Computed values

Task: estimate the HISS result for a substitutional fluorine impurity (F_O) in amorphous In-Ga-Zn-O of composition In:Ga:Zn = 3:1:1 (at an O site originally bonded to Ga at 1.87 Å, In at 2.18 Å, In at 2.25 Å, In at 2.30 Å) (remark: a learned potential made the glass; not checked against measurements; one site in one model).
Answer: reaction energy of filling the O vacancy (negative if favourable) (from ½F2, charge 0 when empty and +1 when filled, Fermi level at the conduction band minimum) -4.33 eV and reaction energy of filling the O vacancy (negative if favourable) (from ½F2, charge +2 when empty and +1 when filled, Fermi level at the conduction band minimum) -5.37 eV

Q: What does r2SCAN meta-GGA give for a substitutional nitrogen impurity (N_O) in amorphous In-Ga-Zn-O of composition In:Ga:Zn = 3:2:1 (at an O site originally bonded to Ga at 1.98 Å, Ga at 2.11 Å, In at 2.12 Å, In at 2.19 Å) (remark: a learned potential made the glass; not checked against measurements, and a related check on crystals missed; one site in one model)?
A: The reaction energy of filling the O vacancy (negative if favourable) (from ½N2, charge 0 when empty and -1 when filled, Fermi level at the conduction band minimum) is 0.46 eV and the reaction energy of filling the O vacancy (negative if favourable) (from ½N2, charge +2 when empty and -1 when filled, Fermi level at the conduction band minimum) is 0.66 eV.

Task: estimate the HSE06 hybrid DFT result for amorphous gallium zinc oxide (1:2 Ga:Zn) with one O replaced by N (at an O site originally bonded to Ga at 1.92 Å, Zn at 1.96 Å, Zn at 1.99 Å, Zn at 2.09 Å) (remark: a learned potential made the glass; not checked against measurements, and a related check on crystals missed; one site in one model).
Answer: reaction energy of filling the O vacancy (negative if favourable) (from ½N2, charge 0 when empty and -1 when filled, Fermi level at the conduction band minimum) 0.10 eV and reaction energy of filling the O vacancy (negative if favourable) (from ½N2, charge +2 when empty and -1 when filled, Fermi level at the conduction band minimum) -0.62 eV

Q: What does HSE06 hybrid DFT give for a substitutional fluorine impurity (F_O) in amorphous In-Ga-Zn-O of composition In:Ga:Zn = 2:3:1 (at an O site originally bonded to Ga at 1.84 Å, Ga at 1.85 Å, In at 2.16 Å) (remark: a learned potential made the glass; not checked against measurements; one site in one model)?
A: The reaction energy of filling the O vacancy (negative if favourable) (from ½F2, charge 0 when empty and +1 when filled, Fermi level at the conduction band minimum) is -4.22 eV and the reaction energy of filling the O vacancy (negative if favourable) (from ½F2, charge +2 when empty and +1 when filled, Fermi level at the conduction band minimum) is -4.65 eV.

Task: estimate the DD-PBE0 result for amorphous gallium zinc oxide (1:1 Ga:Zn) with one O replaced by Cl (at an O site originally bonded to Ga at 1.84 Å, Ga at 1.86 Å, Zn at 1.94 Å) (remark: a learned potential made the glass; not checked against measurements; one site in one model).
Answer: reaction energy of filling the O vacancy (negative if favourable) (from ½Cl2, charge 0 when empty and +1 when filled, Fermi level at the conduction band minimum) -0.48 eV and reaction energy of filling the O vacancy (negative if favourable) (from ½Cl2, charge +2 when empty and +1 when filled, Fermi level at the conduction band minimum) -2.65 eV

Task: estimate the HSE06 hybrid DFT result for N on O's site in amorphous In-Ga-Zn oxide (In:Ga:Zn = 1:1:2) (mean over sites) (remark: a learned potential made the glass; not checked against measurements, and a related check on crystals missed).
Answer: reaction energy of filling the O vacancy (negative if favourable) (from ½N2, charge 0 when empty and -1 when filled, Fermi level at the conduction band minimum) 0.27 eV and reaction energy of filling the O vacancy (negative if favourable) (from ½N2, charge +2 when empty and -1 when filled, Fermi level at the conduction band minimum) -0.21 eV

Q: What does HISS give for amorphous indium zinc oxide (1:2 In:Zn) with one O replaced by N (at an O site originally bonded to Zn at 1.88 Å, In at 2.03 Å, In at 2.05 Å) (remark: a learned potential made the glass; not checked against measurements, and a related check on crystals missed; one site in one model)?
A: The reaction energy of filling the O vacancy (negative if favourable) (from ½N2, charge 0 when empty and -1 when filled, Fermi level at the conduction band minimum) is 0.55 eV and the reaction energy of filling the O vacancy (negative if favourable) (from ½N2, charge +2 when empty and -1 when filled, Fermi level at the conduction band minimum) is -1.11 eV.

Q: What does r2SCAN meta-GGA give for N on O's site in amorphous InGaZnO4 of low density (4.75 g/cm³) (at an O site originally bonded to Ga at 1.84 Å, Ga at 2.02 Å, In at 2.25 Å, Zn at 2.35 Å) (remark: a learned potential made the glass; not checked against measurements, and a related check on crystals missed; one site in one model)?
A: The reaction energy of filling the O vacancy (negative if favourable) (from ½N2, charge 0 when empty and -1 when filled, Fermi level at the conduction band minimum) is -0.27 eV.

Task: estimate the r2SCAN meta-GGA result for a substitutional nitrogen impurity (N_O) in amorphous In-Ga-Zn-O of composition In:Ga:Zn = 1:4:1 (at an O site originally bonded to Ga at 1.83 Å, Ga at 1.92 Å, Ga at 2.15 Å) (remark: a learned potential made the glass; not checked against measurements, and a related check on crystals missed; one site in one model).
Answer: reaction energy of filling the O vacancy (negative if favourable) (from ½N2, charge 0 when empty and -1 when filled, Fermi level at the conduction band minimum) -0.45 eV and reaction energy of filling the O vacancy (negative if favourable) (from ½N2, charge +2 when empty and -1 when filled, Fermi level at the conduction band minimum) -0.36 eV

Q: What does DD-PBE0 give for amorphous gallium zinc oxide (2:1 Ga:Zn) with one O replaced by F (at an O site originally bonded to Ga at 1.89 Å, Ga at 1.93 Å, Ga at 1.96 Å) (remark: a learned potential made the glass; not checked against measurements; one site in one model)?
A: The reaction energy of filling the O vacancy (negative if favourable) (from ½F2, charge 0 when empty and +1 when filled, Fermi level at the conduction band minimum) is -4.30 eV and the reaction energy of filling the O vacancy (negative if favourable) (from ½F2, charge +2 when empty and +1 when filled, Fermi level at the conduction band minimum) is -5.02 eV.

Task: estimate the DD-PBE0 result for amorphous gallium zinc oxide (5:1 Ga:Zn) with one O replaced by F (at an O site originally bonded to Ga at 1.81 Å, Ga at 1.84 Å, Zn at 2.08 Å) (remark: a learned potential made the glass; not checked against measurements; one site in one model).
Answer: reaction energy of filling the O vacancy (negative if favourable) (from ½F2, charge 0 when empty and +1 when filled, Fermi level at the conduction band minimum) -2.81 eV and reaction energy of filling the O vacancy (negative if favourable) (from ½F2, charge +2 when empty and +1 when filled, Fermi level at the conduction band minimum) -5.13 eV

Q: What does DD-PBE0 give for amorphous indium zinc oxide (2:1 In:Zn) with one O replaced by N (at an O site originally bonded to In at 2.13 Å, In at 2.17 Å, In at 2.18 Å, In at 2.24 Å) (remark: a learned potential made the glass; not checked against measurements, and a related check on crystals missed; one site in one model)?
A: The reaction energy of filling the O vacancy (negative if favourable) (from ½N2, charge +2 when empty and -1 when filled, Fermi level at the conduction band minimum) is 1.92 eV.